Relaxed structures from a DFT study of Sn on Zn's site at the threading screw (c-type) dislocation in ZnO (P63mc)

They can include metastable forms and reference structures, such as a clean host or a free molecule. Learned potentials proposed many of the starting structures, and made any amorphous part.

The defect in the dipole's cell (O336SnZn335), relaxed in r2SCAN:
672
Lattice="17.7143 -19.567 2.6031 20.9673 19.567 -2.603 0 0 10.4225" pbc="T T T"
O 27.653 12.119 -1.484
O 18.041 12.115 -1.372
O 24.452 12.128 -1.287
O 16.443 14.887 -1.328
O 21.238 12.125 -1.25
Zn 14.749 10.253 -1.055
O 22.852 14.946 -1.082
O 19.631 14.953 -1.129
Zn 27.7 10.237 -0.91
Zn 26.08 7.436 -0.784
Zn 16.388 7.489 -0.85
Zn 18 10.241 -0.778
Zn 16.369 12.991 -0.823
O 21.25 17.755 -0.806
Zn 19.605 7.441 -0.665
Zn 21.228 10.242 -0.667
Zn 24.465 10.243 -0.711
Zn 26.096 13.038 -0.694
Zn 17.981 4.657 -0.58
Zn 22.847 7.441 -0.643
Zn 19.612 13.046 -0.624
Zn 22.851 13.039 -0.58
Zn 24.477 4.639 -0.55
Zn 21.222 4.656 -0.486
Zn 17.979 15.83 -0.504
Zn 21.234 15.829 -0.375
Zn 19.608 1.882 -0.242
Zn 22.847 1.875 -0.242
O 35.644 1.866 -0.225
O 5.13 4.65 -0.102
Zn 1.886 0.899 0.117
Zn 5.124 0.89 0.109
O 32.324 1.868 0.083
O 8.304 4.779 0.092
Zn 14.577 -0.886 0.182
Zn 27.571 -0.864 0.179
Zn 8.32 0.846 0.198
Zn 37.315 0.894 0.171
O 9.768 2.135 0.18
O 34.04 4.653 0.241
Zn 33.985 0.884 0.303
O 9.992 7.465 0.422
Zn 16.336 -3.663 0.515
Zn 26.036 -3.671 0.521
Zn 6.732 3.666 0.509
O 11.453 -4.651 0.621
O 11.646 4.655 0.609
O 11.598 10.271 0.569
O 30.965 -4.633 0.71
Zn 30.788 -1.485 0.701
O 30.806 4.652 0.699
Zn 11.537 1.549 0.759
O 13.213 7.478 0.791
Zn 27.596 -6.58 0.936
Zn 13.124 -3.587 0.858
Zn 9.829 3.93 0.934
Zn 8.282 6.584 0.861
O 29.238 7.447 0.913
O 14.808 10.294 0.927
Zn 29.133 -3.906 0.961
Zn 32.485 3.603 0.954
O 8.285 -4.619 1.098
O 13.441 2.003 1.082
O 27.586 4.649 1.144
O 14.828 4.705 1.141
O 16.42 7.482 1.129
O 27.631 10.243 1.068
Zn 11.565 -6.503 1.247
O 32.755 -1.958 1.223
O 9.964 -1.718 1.214
O 29.193 1.81 1.184
Zn 11.539 6.535 1.223
O 26.012 7.45 1.192
O 18.015 10.291 1.199
O 16.396 13.13 1.152
Zn 30.858 -6.507 1.335
O 19.604 7.445 1.313
O 22.816 7.445 1.336
O 21.218 10.268 1.311
O 24.424 10.273 1.267
O 26.042 13.087 1.287
Zn 9.95 -9.329 1.385
O 5.109 -4.62 1.417
O 17.982 4.618 1.399
O 24.417 4.623 1.432
Zn 30.918 6.499 1.353
Zn 13.137 9.35 1.391
O 19.621 13.096 1.353
O 22.829 13.083 1.398
Zn 9.977 -3.695 1.516
O 21.198 4.623 1.494
Zn 29.303 9.311 1.54
O 18.01 15.909 1.473
Zn 8.353 -6.516 1.62
O 6.725 -1.815 1.591
O 26.009 1.824 1.601
Zn 29.284 3.754 1.569
Zn 14.729 12.154 1.569
O 21.228 15.887 1.602
Zn 32.459 -3.792 1.745
O 16.341 1.773 1.663
O 19.571 1.811 1.738
O 22.802 1.815 1.739
Zn 13.144 3.834 1.661
Zn 27.679 6.531 1.704
Zn 14.75 6.595 1.66
Zn 16.36 9.359 1.714
O 3.516 -1.815 1.758
O 35.741 -1.787 1.762
Zn 26.059 9.315 1.805
Zn 27.67 12.077 1.757
Zn 16.314 14.981 1.848
Zn 17.964 6.525 1.906
Zn 24.446 6.523 1.947
Zn 19.589 9.327 1.899
Zn 22.832 9.322 1.933
Zn 24.456 12.12 1.945
Zn 17.967 12.151 1.853
Zn 6.767 -3.746 2.017
Zn 16.327 3.726 1.996
Zn 26.073 3.747 2.039
Zn 21.206 6.527 2.007
Zn 21.213 12.12 1.982
O 17.903 -0.992 2.075
O 21.164 -0.978 2.059
O 24.399 -0.982 2.08
O 1.884 0.979 2.099
O 5.145 0.981 2.097
Zn 19.589 14.917 2.108
Zn 22.843 14.904 2.149
Zn 3.516 -3.74 2.189
O 14.547 -1.048 2.214
O 27.566 -1.002 2.168
Zn 30.415 0.815 2.19
O 8.365 1.012 2.199
O 37.3 0.99 2.154
Zn 19.572 3.736 2.173
Zn 22.819 3.737 2.18
Zn 8.273 -0.925 2.286
Zn 11.066 -0.638 2.264
Zn 27.577 0.933 2.276
Zn 14.622 0.96 2.288
O 33.956 1.025 2.336
O 19.561 -3.757 2.354
O 22.811 -3.759 2.368
Zn 34.034 -0.978 2.371
Zn 17.947 0.946 2.45
Zn 24.425 0.956 2.443
Zn 21.234 17.685 2.416
O 16.325 -14.92 2.55
O 19.591 -14.918 2.45
O 21.194 -6.535 2.546
O 16.312 -3.756 2.494
O 26.06 -3.765 2.514
Zn 1.907 -0.951 2.512
Zn 5.141 -0.959 2.456
O 30.628 -1.009 2.514
Zn 37.35 -0.947 2.528
Zn 21.188 0.95 2.473
O 6.758 3.756 2.499
O 17.963 -12.137 2.638
O 21.209 -12.125 2.605
O 19.582 -9.331 2.637
O 17.958 -6.534 2.604
O 24.444 -6.544 2.643
O 24.424 -12.082 2.724
O 22.814 -9.314 2.669
O 11.548 1.124 2.701
O 14.72 -12.121 2.826
O 16.349 -9.344 2.756
O 14.721 -6.577 2.814
O 13.074 -3.8 2.846
Zn 16.277 -1.809 2.845
Zn 19.541 -1.834 2.787
Zn 22.777 -1.835 2.799
Zn 3.513 1.826 2.821
O 8.351 6.571 2.837
O 26.068 -9.34 2.859
O 27.67 -6.569 2.912
O 29.265 -3.849 2.914
Zn 25.966 -1.833 2.92
Zn 6.729 1.826 2.923
Zn 35.681 1.804 2.946
O 32.449 3.802 2.94
O 9.953 3.853 2.885
Zn 17.977 -15.884 3.031
Zn 21.212 -15.889 3.005
O 13.102 -9.325 3.021
O 9.992 9.324 3.019
O 11.473 -12.119 3.13
Zn 17.962 -4.627 3.114
Zn 21.182 -4.631 3.051
Zn 24.405 -4.635 3.129
Zn 5.107 4.631 3.119
Zn 14.742 -15.901 3.208
Zn 19.596 -13.087 3.191
Zn 22.811 -13.086 3.236
Zn 19.587 -7.449 3.223
Zn 22.796 -7.433 3.249
O 11.491 -6.514 3.227
Zn 29.03 -1.906 3.167
Zn 9.823 1.924 3.226
O 11.602 6.502 3.204
Zn 16.369 -13.091 3.298
Zn 17.99 -10.28 3.304
Zn 21.198 -10.266 3.265
Zn 16.388 -7.466 3.349
O 30.927 -6.466 3.321
Zn 14.77 -4.679 3.315
O 30.846 6.498 3.333
Zn 24.395 -10.234 3.386
O 9.883 -9.317 3.363
Zn 25.999 -7.461 3.437
Zn 27.565 -4.674 3.431
Zn 13.19 -1.939 3.411
Zn 8.257 4.687 3.398
Zn 34.145 4.668 3.415
O 13.207 9.301 3.37
Zn 13.147 -13.076 3.547
Zn 14.769 -10.265 3.491
O 9.771 -3.84 3.485
Zn 32.584 1.934 3.486
O 29.105 3.853 3.543
O 29.246 9.307 3.52
O 14.817 12.12 3.544
Zn 27.643 -10.231 3.644
Zn 13.166 -7.458 3.648
O 8.253 -6.551 3.6
O 13.139 3.589 3.629
O 14.786 6.465 3.634
Zn 9.927 7.455 3.64
O 27.598 6.559 3.684
O 16.407 9.294 3.691
O 27.636 12.104 3.735
Zn 11.554 -10.269 3.799
Zn 29.245 -7.417 3.753
Zn 11.547 -4.63 3.821
O 32.472 -3.509 3.753
O 26.02 9.326 3.783
Zn 11.54 10.27 3.803
O 18.032 12.112 3.828
O 16.456 14.935 3.818
Zn 30.785 -4.605 3.937
Zn 11.477 4.649 3.863
Zn 30.896 4.601 3.9
O 17.995 6.469 3.884
O 24.416 6.48 3.928
O 19.62 9.292 3.876
O 22.828 9.304 3.912
O 24.445 12.141 3.924
Zn 9.952 -7.462 4.016
O 6.688 -3.65 4.006
O 11.348 -1.371 3.977
O 30.709 1.436 3.957
O 16.365 3.648 3.973
O 26.011 3.653 4.028
O 21.21 6.482 3.985
Zn 13.121 7.45 4.04
O 21.236 12.122 3.961
Zn 29.305 7.437 4.129
O 19.637 14.938 4.09
O 22.859 14.949 4.129
O 3.476 -3.678 4.168
O 19.581 3.678 4.151
O 22.798 3.675 4.159
Zn 14.746 10.253 4.16
O 8.19 -0.791 4.266
O 14.606 0.839 4.286
O 27.518 0.795 4.266
Zn 14.685 4.617 4.333
Zn 27.689 10.224 4.31
Zn 16.371 13.039 4.347
Zn 8.28 -4.768 4.382
Zn 9.564 -2.146 4.354
O 5.078 -0.878 4.434
O 34.065 -0.85 4.413
O 17.924 0.889 4.426
O 24.38 0.874 4.424
Zn 12.768 1.731 4.35
Zn 28.905 2.13 4.377
Zn 27.602 4.76 4.429
Zn 16.345 7.44 4.358
Zn 26.034 7.479 4.438
Zn 17.978 10.236 4.422
O 21.279 17.749 4.396
O 1.879 -0.89 4.489
O 37.337 -0.882 4.503
O 21.169 0.892 4.452
Zn 19.579 7.438 4.541
Zn 21.213 10.239 4.544
Zn 24.445 10.262 4.503
Zn 26.09 13.049 4.519
Zn 5.114 -4.659 4.643
Sn 31.976 -1.53 4.57
Zn 17.93 4.643 4.633
Zn 22.822 7.447 4.569
Zn 19.603 13.031 4.586
Zn 22.843 13.044 4.632
Zn 21.188 4.656 4.725
Zn 24.427 4.651 4.66
Zn 17.986 15.81 4.718
O 16.339 -1.879 4.833
O 19.576 -1.879 4.768
O 22.826 -1.885 4.78
O 3.54 1.875 4.801
Zn 16.233 1.858 4.793
Zn 21.239 15.826 4.829
Zn 6.693 -1.875 4.916
O 26.102 -1.879 4.903
Zn 35.682 -1.875 4.912
O 6.833 1.864 4.907
Zn 25.998 1.864 4.904
O 35.726 1.885 4.936
O 17.97 -15.812 5.01
O 21.222 -15.818 4.985
O 21.207 -4.655 5.03
Zn 3.493 -1.885 4.996
Zn 19.54 1.878 4.96
Zn 22.785 1.878 4.975
O 17.956 -4.653 5.093
O 24.471 -4.658 5.112
O 29.374 -1.957 5.112
O 5.161 4.642 5.102
O 14.718 -15.819 5.187
O 19.6 -13.039 5.169
O 22.837 -13.032 5.216
O 21.215 -10.24 5.244
O 19.59 -7.448 5.202
O 22.836 -7.436 5.228
O 10.16 1.885 5.156
O 16.35 -13.039 5.277
O 17.984 -10.262 5.281
O 16.377 -7.49 5.325
O 14.785 -4.778 5.294
Zn 17.966 -0.888 5.299
Zn 21.199 -0.9 5.29
Zn 24.444 -0.896 5.316
Zn 1.913 0.9 5.328
Zn 5.168 0.891 5.325
Zn 17.979 -17.734 5.448
O 24.448 -10.227 5.362
O 26.078 -7.46 5.412
O 27.722 -4.683 5.403
O 13.325 -2.132 5.385
Zn 27.771 -0.902 5.393
Zn 14.773 -0.843 5.4
Zn 8.508 0.886 5.405
Zn 37.362 0.893 5.38
O 8.415 4.654 5.367
O 34.135 4.76 5.397
O 13.115 -13.001 5.522
O 14.732 -10.236 5.469
Zn 34.178 0.864 5.54
O 32.675 2.087 5.474
O 13.099 -7.462 5.631
Zn 19.59 -3.679 5.588
Zn 22.825 -3.688 5.598
O 10.005 7.45 5.62
Zn 19.603 -14.941 5.682
O 29.343 -7.447 5.734
Zn 16.358 -3.664 5.706
Zn 6.752 3.663 5.74
Zn 16.375 -14.946 5.785
Zn 21.207 -12.119 5.838
O 11.494 -10.262 5.78
Zn 17.99 -6.483 5.831
Zn 21.204 -6.482 5.781
O 11.446 -4.65 5.817
Zn 26.06 -3.675 5.751
O 11.636 4.651 5.834
O 11.597 10.251 5.782
Zn 17.996 -12.139 5.871
Zn 19.599 -9.303 5.87
Zn 22.807 -9.287 5.907
Zn 24.432 -6.48 5.88
O 30.996 -4.626 5.917
O 30.801 4.633 5.9
Zn 14.786 -12.116 6.048
Zn 24.399 -12.096 5.972
Zn 16.402 -9.337 5.992
O 9.879 -7.465 5.998
Zn 11.558 -1.54 5.968
Zn 30.898 1.495 6.009
O 13.201 7.45 6.015
Zn 26.033 -9.309 6.092
Zn 14.81 -6.582 6.066
Zn 27.65 -6.507 6.133
Zn 13.264 -3.926 6.138
Zn 29.262 -3.623 6.116
Zn 9.964 3.59 6.075
Zn 8.336 6.497 6.056
O 29.232 7.465 6.112
O 14.808 10.258 6.137
Zn 32.612 3.89 6.229
Zn 13.164 -9.333 6.25
O 9.654 -1.997 6.297
O 29.009 1.962 6.328
O 14.808 4.619 6.306
O 16.406 7.443 6.333
O 27.647 10.282 6.289
O 16.461 13 6.325
Zn 11.558 -12.139 6.372
Zn 11.555 -6.528 6.43
O 8.265 -4.696 6.356
O 13.133 1.722 6.418
O 27.595 4.69 6.405
O 26.013 7.473 6.415
O 18.032 10.231 6.399
Zn 11.523 6.503 6.46
Zn 30.904 6.51 6.533
O 19.614 7.426 6.52
O 22.825 7.44 6.548
O 21.23 10.26 6.523
O 24.432 10.283 6.481
O 26.061 13.103 6.498
Zn 9.954 -9.338 6.593
Zn 30.853 -6.479 6.568
O 5.11 -4.609 6.623
O 17.985 4.618 6.616
O 24.431 4.612 6.64
Zn 13.136 9.324 6.601
O 19.639 13.077 6.567
O 22.845 13.086 6.61
O 32.657 -1.769 6.73
Zn 13.116 3.698 6.724
O 21.212 4.615 6.705
O 18.044 15.899 6.707
O 16.372 1.816 6.79
Zn 14.738 6.516 6.833
Zn 29.311 9.326 6.752
Zn 14.747 12.125 6.756
O 21.259 15.888 6.808
Zn 8.342 -6.587 6.871
Zn 9.952 -3.827 6.874
Zn 32.479 -3.755 6.908
O 6.757 -1.769 6.888
O 35.818 -1.828 6.901
O 19.585 1.812 6.942
O 26.06 1.766 6.879
Zn 29.281 3.808 6.906
Zn 27.68 6.577 6.945
Zn 16.36 9.323 6.915
O 3.53 -1.809 6.977
O 22.824 1.805 6.956
Zn 26.075 9.344 7.023
Zn 17.966 6.525 7.115
Zn 19.612 9.301 7.112
Zn 22.847 9.318 7.144
Zn 18.021 12.07 7.072
Zn 16.466 14.774 7.12
Zn 6.768 -3.722 7.217
Zn 16.328 3.745 7.218
Zn 26.082 3.714 7.237
Zn 21.217 6.517 7.219
Zn 24.455 6.515 7.159
Zn 21.239 12.111 7.194
Zn 24.479 12.132 7.157
O 17.947 -0.981 7.286
O 21.206 -0.98 7.271
O 24.472 -0.998 7.298
O 1.907 0.981 7.311
O 5.178 0.995 7.309
Zn 19.638 14.899 7.314
O 17.997 -17.685 7.429
Zn 3.521 -3.735 7.407
O 27.833 -1.069 7.425
O 14.729 -1.008 7.4
O 8.538 1.05 7.438
O 37.327 0.986 7.368
Zn 19.581 3.736 7.378
Zn 22.833 3.729 7.396
Zn 22.875 14.908 7.36
Zn 8.478 -0.959 7.51
Zn 12.025 0.65 7.471
Zn 14.823 0.929 7.489
Zn 27.765 0.932 7.494
O 34.097 1.009 7.537
O 19.585 -3.752 7.568
O 22.836 -3.764 7.577
Zn 17.961 0.959 7.646
Zn 21.292 17.68 7.637
O 19.613 -14.916 7.662
O 16.335 -3.754 7.696
O 26.091 -3.772 7.729
Zn 37.396 -0.952 7.733
Zn 1.923 -0.948 7.727
Zn 5.154 -0.944 7.682
Zn 34.309 -0.927 7.661
Zn 31.521 -0.577 7.656
Zn 21.2 0.949 7.684
Zn 24.448 0.941 7.67
O 6.773 3.755 7.718
O 16.357 -14.909 7.765
O 17.982 -12.131 7.85
O 21.228 -12.129 7.817
O 19.595 -9.332 7.849
O 17.971 -6.535 7.812
O 21.209 -6.538 7.759
O 24.466 -12.128 7.946
O 22.833 -9.328 7.884
O 24.454 -6.541 7.858
O 11.549 -1.114 7.907
O 14.756 -12.08 8.026
O 16.366 -9.33 7.969
O 14.743 -6.566 8.043
Zn 19.581 -1.828 8.002
Zn 22.829 -1.839 8.004
O 30.892 1.142 8.008
Zn 3.54 1.833 8.027
O 8.364 6.574 8.031
O 26.074 -9.349 8.067
O 27.689 -6.585 8.106
O 13.139 -3.848 8.089
O 29.338 -3.835 8.095
Zn 16.365 -1.824 8.12
Zn 26.097 -1.823 8.067
Zn 6.81 1.809 8.072
O 10.014 3.802 8.063
Zn 17.998 -15.882 8.244
Zn 21.234 -15.888 8.214
O 13.106 -9.316 8.23
Zn 35.751 1.836 8.216
O 32.493 3.847 8.187
O 9.984 9.319 8.231
Zn 17.987 -4.63 8.314
Zn 21.206 -4.632 8.262
Zn 5.122 4.622 8.342
Zn 14.767 -15.89 8.4
Zn 19.61 -13.086 8.404
O 11.483 -12.109 8.356
Zn 19.6 -7.45 8.434
O 11.491 -6.495 8.413
Zn 24.433 -4.629 8.352
Zn 13.271 -1.919 8.426
O 11.599 6.513 8.441
Zn 16.384 -13.079 8.506
Zn 22.827 -13.095 8.451
Zn 18.002 -10.277 8.519
Zn 21.21 -10.27 8.477
Zn 22.812 -7.443 8.46
O 30.924 -6.504 8.549
Zn 8.318 4.677 8.535
O 30.843 6.498 8.516
Zn 24.416 -10.267 8.591
O 9.886 -9.291 8.575
Zn 16.411 -7.462 8.576
Zn 26.016 -7.464 8.636
Zn 14.836 -4.681 8.601
Zn 27.629 -4.68 8.584
Zn 29.201 -1.956 8.599
Zn 9.899 1.941 8.628
Zn 32.617 1.934 8.569
O 13.206 9.314 8.581
Zn 14.783 -10.235 8.708
O 13.32 3.843 8.694
Zn 34.196 4.678 8.694
O 29.25 9.297 8.73
O 14.823 12.117 8.741
Zn 13.195 -13.001 8.773
Zn 13.167 -7.446 8.849
O 8.306 -6.457 8.845
O 9.956 -3.581 8.842
O 14.837 6.553 8.813
Zn 27.642 -10.253 8.852
O 32.67 -3.885 8.862
O 29.273 3.614 8.876
O 27.649 6.473 8.918
Zn 9.922 7.453 8.862
O 16.425 9.328 8.895
Zn 11.554 -10.251 9.013
Zn 29.243 -7.438 8.972
Zn 11.543 4.63 9.034
O 26.043 9.299 8.998
Zn 11.533 10.257 9.012
Zn 11.617 -4.642 9.072
Zn 30.859 -4.615 9.135
Zn 30.953 4.638 9.149
O 18.015 6.481 9.097
O 24.438 6.47 9.137
O 19.633 9.294 9.091
O 22.839 9.299 9.122
Zn 9.971 -7.441 9.249
O 6.728 -3.644 9.195
O 31.081 -1.48 9.226
O 11.742 1.376 9.188
O 26.047 3.646 9.214
O 16.404 3.651 9.208
O 21.229 6.482 9.197
Zn 13.137 7.46 9.231
O 3.51 -3.677 9.385
O 19.615 3.678 9.358
O 22.831 3.676 9.373
Zn 29.318 7.432 9.359
Zn 8.412 -4.61 9.548
O 8.495 -0.837 9.509
O 14.9 0.792 9.469
O 27.754 0.822 9.492
Zn 6.747 -7.433 9.566
Zn 10.34 -1.725 9.57
O 34.281 -0.814 9.624
O 18.017 0.879 9.625
O 24.46 0.885 9.646
Zn 29.543 1.758 9.569
Zn 13.528 2.148 9.562
Zn 27.717 4.62 9.595
Zn 14.812 4.768 9.589
Zn 32.906 -2.177 9.71
O 1.93 -0.893 9.704
O 5.173 -0.888 9.658
O 37.405 -0.88 9.71
O 21.222 0.891 9.662
Zn 5.165 -4.64 9.857
Zn 6.868 -1.855 10.017
O 19.539 -1.878 9.982
O 22.786 -1.888 9.983
O 26.003 -1.9 10.046
O 3.508 1.876 10.008
Zn 26.145 1.853 10.03
O 16.25 -1.865 10.103
O 6.75 1.879 10.06
Zn 16.403 1.874 10.113
O 17.981 -15.811 10.224
O 21.232 -15.812 10.194
O 21.183 -4.655 10.241
Zn 3.562 -1.879 10.2
Zn 35.811 -1.894 10.214
O 24.438 -4.663 10.331
O 17.922 -4.647 10.297
O 14.732 -15.807 10.389
O 19.596 -13.033 10.382
O 22.833 -13.041 10.429
O 19.569 -7.442 10.413
O 22.816 -7.442 10.437
O 12.919 -1.885 10.357
O 16.351 -13.028 10.487
O 17.966 -10.243 10.496
O 21.204 -10.241 10.455
O 28.999 -2.158 10.547
Zn 17.917 -0.892 10.515
Zn 21.168 -0.9 10.499
Zn 24.393 -0.895 10.517
O 24.432 -10.244 10.566
O 26.037 -7.5 10.613
O 16.333 -7.444 10.551
O 27.612 -4.792 10.56
O 14.671 -4.654 10.57
Zn 18.005 -17.732 10.662
O 13.128 -13.004 10.749
O 14.726 -10.226 10.685
O 13.082 -7.452 10.828
Zn 19.566 -3.68 10.797
Zn 22.801 -3.685 10.809
Zn 19.614 -14.935 10.894
Zn 16.391 -14.932 10.99
Zn 21.209 -12.12 11.049
O 11.492 -10.255 10.99
O 29.322 -7.454 10.957
Zn 17.974 -6.474 11.049
Zn 21.19 -6.482 10.99
Zn 17.995 -12.124 11.082
Zn 19.592 -9.298 11.082
Zn 22.801 -9.292 11.113
Zn 24.415 -6.487 11.084
Zn 24.405 -12.115 11.17
Zn 16.385 -9.302 11.204
O 9.888 -7.453 11.224
Zn 14.795 -12.101 11.272
Zn 26.013 -9.34 11.303
Zn 14.752 -6.496 11.262
Zn 13.159 -9.313 11.463
Zn 11.555 -12.133 11.572
O 17.964 -17.69 12.643
